r²SCAN+D3(BJ) gives monoclinic ordered TiPtS<sub>1.5</sub>Se<sub>2.5</sub> (space group Pm) (+2.25% uniaxial deformation along [001]) an average volume per atom of 21.2 A^3/atom.
HSE06 hybrid DFT predicts that tetragonal BaAuZn<sub>3</sub> (space group I4mm) (remark: doubtful: it relaxed to a cell whose proportions differ from the given one's by over 8%) has a lowest zone-center optical phonon frequency (negative if imaginary) of 49.90 1/cm.
HSE06 hybrid DFT predicts that TiPdPtAu (space group I-4m2) has a DOS within ~0.2 eV of E<sub>F</sub> of 0.295 states/eV per atom and a ⟨v<sub>F</sub>⟩ of 6.276 10⁵ m/s.
HSEsol predicts that Sr2YFeO6 (space group Fm-3m) (remark: not the ground state) has a calculated band-gap energy of 2.17 eV.